Crystal & Symmetry & Case & Functional & Remark & Result \\
\hline
Ge1 O4 Zn3 & Cm, monoclinic & at 2 GPa & PBEsol & - & b-axis length 5.394 angstrom; unit cell dimension c 6.834 angstrom; ρ_calc 5.554 g/cm³; volume change -2.281 % \\
molybdenum trisulphide (MoS3) & - & free-standing 2D crystal & PBE & doubtful & b-axis length 6.863 angstrom \\
Au1 Cs2 Cu1 O4 & Amm2, orthorhombic & - & PBEsol & - & b-axis length 5.234 angstrom; unit cell dimension c 12.11 angstrom; ρ_calc 5.361 g/cm³; ⟨dNN⟩ 2.120 angstrom \\
ScTaCl8 & P2 & +1% biaxial strain in the (001) plane & PBE+D3(BJ) & doubtful & b-axis length 7.366 angstrom; unit cell dimension c 6.238 angstrom \\
Ge1 In2 O7 Si1 & Cm, monoclinic & - & PBEsol & - & b-axis length 8.803 angstrom; unit cell dimension c 4.870 angstrom; ρ_calc 5.364 g/cm³; ⟨dNN⟩ 1.773 angstrom; angle β between the conventional lattice vectors a and c 101.5 ° \\
TaNbO5 & Pm & - & LDA & doubtful & b-axis length 3.835 angstrom; ⟨dNN⟩ 1.913 angstrom \\
AgCuO & Cmme & - & PBEsol & doubtful & b-axis length 7.557 angstrom; unit cell dimension c 3.920 angstrom \\
Al1 B3 N4 & Imm2, orthorhombic & - & PBE+D3(BJ) & doubtful & b-axis length 12.55 angstrom \\
C1 O4 Si1 & Cmmm, orthorhombic & - & PBEsol & doubtful & b-axis length 6.167 angstrom \\
Au1 Cl2 Na1 & Amm2, orthorhombic & at 2 GPa & PBEsol & - & b-axis length 3.551 angstrom; ρ_calc 6.060 g/cm³; ⟨dNN⟩ 2.638 angstrom; distance from sodium to the closest atom in its first coordination shell 2.677 angstrom; volume change -7.122 % \\
B6 N5 P1 & Cm, monoclinic & -1.5% biaxial strain in the (001) plane & rev-vdW-DF2 & - & b-axis length 2.537 angstrom \\
Ge2SeTe & Pmn21 & - & r2SCAN+rVV10 & doubtful: two programs disagree under rev-vdW-DF2 & b-axis length 11.38 angstrom; unit cell dimension c 4.624 angstrom \\
germanium(II) sulfide (GeS) & - & free-standing 2D crystal & PBEsol & doubtful & b-axis length 4.020 angstrom \\
C2 Mn1 O6 & P21/c, monoclinic & +2.4% biaxial strain in the (001) plane & r2SCAN+D3(BJ) & doubtful & b-axis length 6.874 angstrom; εzz (z normal to the (001) plane) -2.155 % \\
Cu3 In1 O2 & Cmce, orthorhombic & - & PBEsol & - & b-axis length 7.361 angstrom; ρ_calc 6.006 g/cm³; ⟨dNN⟩ 1.932 angstrom \\
ordered In0.5Ga1.5O3 & Cm, monoclinic & at 6 GPa & PBEsol & - & b-axis length 3.058 angstrom; unit cell dimension c 6.429 angstrom; ρ_calc 6.609 g/cm³; ⟨dNN⟩ 1.912 angstrom; distance from gallium to the closest atom in its first coordination shell 1.800 angstrom \\
Hg3Se2Te & Imm2 & - & PBE & doubtful & b-axis length 13.58 angstrom \\
InGa7Se4S4 & Cm & -1% uniaxial strain along [010] & PBE+D3(BJ) & - & b-axis length 3.670 angstrom; unit cell dimension c 6.444 angstrom; ρ_calc 4.628 g/cm³; ⟨dNN⟩ 2.403 angstrom; distance from selenium to the closest atom in its first coordination shell 2.441 angstrom; longest Se bond length in the first coordination shell 2.605 angstrom \\
C3 O8 Sn1 & C2/m, monoclinic & - & LDA & doubtful & b-axis length 4.954 angstrom; angle β between the conventional lattice vectors a and c 93.70 ° \\
germanium monoselenide (GeSe) & - & free-standing 2D crystal & PBE & doubtful & b-axis length 4.270 angstrom \\
VNb2TaO8 & P2/m & -1% biaxial strain in the (100) plane & PBE & doubtful & b-axis length 2.967 angstrom; distance from niobium to the closest atom in its first coordination shell 1.900 angstrom; longest Nb bond length in the first coordination shell 2.204 angstrom \\
Hg1 I2 N1 P1 & Amm2, orthorhombic & - & rev-vdW-DF2 & doubtful & b-axis length 11.15 angstrom \\
Ga1 Sb1 Sr1 Zr1 & Amm2, orthorhombic & +2% uniaxial strain along [100] & PBE & doubtful & b-axis length 4.278 angstrom; unit cell dimension c 12.02 angstrom; ρ_calc 5.804 g/cm³; ⟨dNN⟩ 2.898 angstrom; distance from zirconium to the closest atom in its first coordination shell 2.979 angstrom; longest Zr bond length in the first coordination shell 3.054 angstrom \\
As1 Cu1 H2 O4 & Pna21, orthorhombic & - & PBE & doubtful & b-axis length 8.188 angstrom \\
ordered PbS0.5Se0.5 & - & free-standing 2D crystal & PBE & doubtful & b-axis length 4.371 angstrom \\
SrPbTi2O6 & Pmm2 & +3.6% uniaxial strain along [010] & PBE & - & b-axis length 7.955 angstrom; ⟨dNN⟩ 2.026 angstrom \\
Al5 Si1 & C2/m, monoclinic & - & PBEsol & doubtful: the k-mesh, or the interpolation on it, may be too coarse & b-axis length 2.821 angstrom; unit cell dimension c 5.726 angstrom \\
O6 Si2 Sn1 & C222, orthorhombic & at 4 GPa & PBE & doubtful & b-axis length 9.296 angstrom \\
Hf3N2O3 & Cmcm & - & PBEsol & doubtful & b-axis length 10.44 angstrom; unit cell dimension c 10.45 angstrom \\
SeS & C2 & C2 order with 100% unlike pairs & PBE+D3(BJ) & doubtful & b-axis length 4.114 angstrom; unit cell dimension c 7.136 angstrom \\
Hf3 S4 Se2 & - & free-standing 2D crystal & PBEsol & doubtful & b-axis length 18.87 angstrom \\
InAu7O4 & C2/m & +1% biaxial strain in the (100) plane & PBE & - & b-axis length 6.672 angstrom; unit cell dimension c 10.06 angstrom; ρ_calc 11.00 g/cm³; εzz (z normal to the (100) plane) -1.708 % \\